Computed values

At the harmonic transition-state theory on optB88-vdW//rev-vdW-DF2 level, the transfer of one chlorine atom from NiCl2* to the surface, leaving NiCl*, on H-modified NiSi(111) (Ni/Si-terminated, 2.6 preadsorbed H/nm²) (cell cross-section 1.16 nm^2) (remark: the same calculation in rev-vdW-DF2 missed its lab check on clean surfaces' barriers; the layer rearranges into a higher form than its reference, and a lower one may exist) shows a log10 of the reverse reaction rate per site in s⁻¹ at unit coverages and 300 °C of 6.1 and a log₁₀ of the reaction probability per gas-surface collision at 300 °C, without blocking by the layer of 0.0.
According to harmonic transition-state theory on RPBE//rev-vdW-DF2, SiIN(CH3)2* dissociating to N(CH3)2* + SiI* on Si/Ti-terminated C54 TiSi2(131) in the a < b < c axis convention (remark: the barrier may be far too high, as the path may not begin at the reactant's lowest pose) has a log10 of the reverse reaction rate per site in s⁻¹ at unit coverages and 300 °C of -1.1.
According to harmonic transition-state theory on r2SCAN+rVV10//rev-vdW-DF2, the surface reaction Si2H6(a) → 2 SiH3(a) on Si-terminated Mo3Si (110) precovered with 7.4 Br per square nanometre (cell cross-section 1.35 nm^2) (remark: the same calculation in rev-vdW-DF2 missed its lab check on clean surfaces' barriers; the layer rearranges into a higher form than its reference, and a lower one may exist; an adsorbed state may be short-lived; the saddle has no imaginary mode on a rigid slab; the saddle is mainly another motion than the bond's breaking) has a log10 of the reverse reaction rate per site in s⁻¹ at unit coverages and 300 °C of -11.0.
At the harmonic transition-state theory on RPBE//rev-vdW-DF2 level, the reaction Ir(CH2CHCHCH2)(Cp)* → Ir(cyclo[CCHCHCHCH])(CH2CHCHCH2)* + H* on Ir(111) (remark: an adsorbate's ring lies on the surface, and has nearly left its metal) shows a log10 of the reverse reaction rate per site in s⁻¹ at unit coverages and 300 °C of -6.2.
At the harmonic transition-state theory on rev-vdW-DF2 level, the surface step SiH3CH3* → CH3* + SiH3* on Si-terminated tetragonal MoSi2(112) with a preadsorbed Br coverage of 6.5 nm⁻² (cell cross-section 1.24 nm^2) (remark: this method missed its lab check on clean surfaces' barriers; the surface itself rearranges; the layer rearranges into a higher form than its reference, and a lower one may exist; the layer has a lower arrangement that the search missed) shows a log10 of the reverse reaction rate per site in s⁻¹ at unit coverages and 300 °C of -10.2.
According to harmonic transition-state theory on rev-vdW-DF2, the reaction CH3OH* → CH2OH* + H* on Mo(321) precovered with 9.0 CO per nm² (1.11 nm² cell) (remark: this method missed its lab check on clean surfaces' barriers; the layer rearranges into a higher form than its reference, and a lower one may exist; the layer has a lower arrangement that the search missed; the search may have missed a lower arrangement of the layer) has a log10 of the reverse reaction rate per site in s⁻¹ at unit coverages and 300 °C of 4.5.
According to harmonic transition-state theory on r2SCAN+rVV10//rev-vdW-DF2, the reaction Ni(iPr-dad)2* → Ni(CH3CH(CH3)NCHCHNC(CH3)CH3)(iPr-dad)* + H* on Ni(111) (iPr-dad: 1,4-diisopropyl-1,4-diazabutadiene) (remark: the same calculation in rev-vdW-DF2 missed its lab check on barriers; its magnetic state may differ from rev-vdW-DF2's; close to its periodic image, so may depend on the cell's size; the barrier may be far too high, as the path may not begin at the reactant's lowest pose) has a log10 of the reverse reaction rate per site in s⁻¹ at unit coverages and 300 °C of -1.0.
At the harmonic transition-state theory on rev-vdW-DF2 level, the reaction of adsorbed cyclo[CH(O)CHCHCH2CHCH] with adsorbed O to adsorbed cyclo[CH(O)CHCHCHCHCH] and OH on Rh(100) (remark: this method missed its lab check on barriers; a lower minimum than the products' lies just after the saddle) shows a log10 of the reverse reaction rate per site in s⁻¹ at unit coverages and 300 °C of 0.3.
According to harmonic transition-state theory on RPBE//rev-vdW-DF2, the reaction Hf(CH3O)(MeCp)2(CH3)* → Hf(CH3O)(MeCp)(CH3)* + (MeCp)* on Si-terminated HfSi(210) (axes b < c < a) (remark: DFT didn't follow the whole path) has a log10 of the reverse reaction rate per site in s⁻¹ at unit coverages and 300 °C of -4.8 and a log10 of the reactive sticking coefficient at 300 °C of -18.0.
According to harmonic transition-state theory on RPBE//rev-vdW-DF2, the reaction Zr(N(CH3)2)3(Cp)* + H* → Zr(N(CH3)2)3* + CpH* on Al-terminated D023-ZrAl3(110) (remark: a lower path, on which other bonds change too, may exist) has a log10 of the reverse reaction rate per site in s⁻¹ at unit coverages and 300 °C of -7.9.
According to harmonic transition-state theory on optB88-vdW//rev-vdW-DF2, the Al(CH3)Cl2* fragmentation step giving AlCl2* + CH3* on an Co(0001) slab (remark: the same calculation in rev-vdW-DF2 missed its lab check on barriers; the barrier may be far too high, as the path may not begin at the reactant's lowest pose; no saddle, as the path falls straight to the products) has a log10 of the reverse reaction rate per site in s⁻¹ at unit coverages and 300 °C of 10.1 and a log10 of the reactive sticking coefficient at 300 °C of 0.0.
According to harmonic transition-state theory on optB88-vdW//rev-vdW-DF2, the reaction SiH4* → SiH3* + H* on Ni-terminated δ-Ni2Si(100) (axes b < a < c) precovered with 2.9 CH2CHCH2 per nm² (cell cross-section 1.05 nm^2) (remark: the same calculation in rev-vdW-DF2 missed its lab check on clean surfaces' barriers; the layer rearranges into a higher form than its reference, and a lower one may exist; no saddle was found on the path) has a log10 of the reverse reaction rate per site in s⁻¹ at unit coverages and 300 °C of 12.1 and a log₁₀ of the reaction probability per gas-surface collision at 300 °C, without blocking by the layer of 0.0.
According to harmonic transition-state theory on RPBE//rev-vdW-DF2, the reaction CH3CH2I* → C2H5* + I* on Ru(0001) precovered with 4.9 I per nm² (1.02 nm² cell) (remark: further bonds break past the saddle) has a log10 of the reverse reaction rate per site in s⁻¹ at unit coverages and 300 °C of 7.7.
According to harmonic transition-state theory on RPBE//rev-vdW-DF2, the reaction SiH3Cl* → SiH3* + Cl* on Si-terminated MnP-type RhSi(011) (axes b < a < c) precovered with 8.8 Cl per nm² (1.58 nm² cell) has a log10 of the reverse reaction rate per site in s⁻¹ at unit coverages and 300 °C of -1.2 and a log₁₀ of the reaction probability per gas-surface collision at 300 °C, without blocking by the layer of -29.2.
At the harmonic transition-state theory on rev-vdW-DF2 level, the reaction AlH2(dmap)* → AlH(dmap)* + H* on Al/Cu-terminated θ-CuAl2(101) (dmap: 1-dimethylamino-2-propoxide) (remark: this method missed its lab check on barriers; the path may not begin at the reactant's pose) shows a log10 of the reverse reaction rate per site in s⁻¹ at unit coverages and 300 °C of 7.2 and a log10 of the reactive sticking coefficient at 300 °C of 0.0.
At the harmonic transition-state theory on RPBE//rev-vdW-DF2 level, the reaction ZrCp2Cl2* → ZrCp2Cl* + Cl* on Si-terminated ZrSi2(021) (axes c < a < b) (remark: DFT didn't follow the whole path) shows a log10 of the reverse reaction rate per site in s⁻¹ at unit coverages and 300 °C of 4.2 and a log10 of the reactive sticking coefficient at 300 °C of -16.5.
According to harmonic transition-state theory on optB88-vdW//rev-vdW-DF2, the reaction SiH3Cl* → SiH3* + Cl* on Co/Si-terminated CoSi(100) precovered with 3.4 CO per nm² (1.17 nm² cell) (remark: the same calculation in rev-vdW-DF2 missed its lab check on clean surfaces' barriers; the barrier may be too high, as the path starts above the reactants' lowest state) has a log10 of the reverse reaction rate per site in s⁻¹ at unit coverages and 300 °C of 7.7 and a log₁₀ of the reaction probability per gas-surface collision at 300 °C, without blocking by the layer of 0.0.
At the harmonic transition-state theory on optB88-vdW//rev-vdW-DF2 level, the reaction Ru(acac)2* → Ru(acac)* + acac* on Al-terminated RuAl(100) precovered with 7.4 Al per nm² (1.61 nm² cell, acac: acetylacetonate) (remark: the same calculation in rev-vdW-DF2 missed its lab check on clean surfaces' barriers; the surface itself rearranges) shows a log10 of the reverse reaction rate per site in s⁻¹ at unit coverages and 300 °C of 1.7.
At the harmonic transition-state theory on r2SCAN+rVV10//rev-vdW-DF2 level, the reaction Mo((CH3)3CNH2)((CH3)3CN)(NH)* → Mo((CH3)3CN)(NH)* + (CH3)3CNH2* on Mo/N-terminated β-Mo2N(001) (remark: the same calculation in rev-vdW-DF2 missed its lab check on barriers; the program warned about an electronic state) shows a log10 of the reverse reaction rate per site in s⁻¹ at unit coverages and 300 °C of 3.2.
According to harmonic transition-state theory on optB88-vdW//rev-vdW-DF2, the reaction SiH2I2* → SiHI2* + H* on Si-terminated NbSi2(10-12) (remark: the same calculation in rev-vdW-DF2 missed its lab check on barriers; the barrier may be far too high, as the top wasn't joined to the reactant; it probably has a faster way to split; no saddle, as the path falls straight to the products; further bonds break past the saddle) has a log10 of the reverse reaction rate per site in s⁻¹ at unit coverages and 300 °C of 7.2.
At the harmonic transition-state theory on RPBE//rev-vdW-DF2 level, the reaction Cu(hfac)(cod)* + O* → Cu(cyclo[CH2CH2CHCHCH2CHCHCH])(hfac)* + OH* on Cu(111) (cod: 1,5-cyclooctadiene, hfac: hexafluoroacetylacetonate) shows a log10 of the reverse reaction rate per site in s⁻¹ at unit coverages and 300 °C of 7.4.
At the harmonic transition-state theory on rev-vdW-DF2 level, the reaction Sc(CH3NC(CH3)NCH2)Cp2* → ScCp2* + CH3NC(CH3)NCH2* on Sc/Si-terminated ScSi(010) (axes c < a < b) (remark: this method missed its lab check on barriers; only an estimate, as no saddle converged) shows a log10 of the reverse reaction rate per site in s⁻¹ at unit coverages and 300 °C of 5.0.
At the harmonic transition-state theory on rev-vdW-DF2 level, SiH3CH3* ⟶ SiH2CH3* + H* on a 7.6 nm⁻² F-precovered, Si-terminated PtSi(011) surface (b < a < c) (cell cross-section 1.58 nm^2) (remark: this method missed its lab check on clean surfaces' barriers; the surface itself rearranges; the layer rearranges into a lower form than its reference; an adsorbed state may be short-lived; the layer has a lower arrangement that the search missed; the saddle has no imaginary mode on a rigid slab; counts from the reactant's rearranged layer; the top may be too high, as its layer is in a higher form than the reactant's; may include a further rebuilding of the surface) shows a log10 of the reverse reaction rate per site in s⁻¹ at unit coverages and 300 °C of 6.0.
According to harmonic transition-state theory on rev-vdW-DF2, the reaction Si2H6* → SiH3SiH2* + H* on Si-terminated CoSi2(111) precovered with 2.7 (Cp) per nm² (1.49 nm² cell) (remark: this method missed its lab check on clean surfaces' barriers; the layer rearranges into a higher form than its reference, and a lower one may exist; the barrier may be far too high, as the path may not begin at the reactant's lowest pose; the search may have missed a lower arrangement of the layer; DFT didn't follow the whole path) has a log10 of the reverse reaction rate per site in s⁻¹ at unit coverages and 300 °C of 2.0.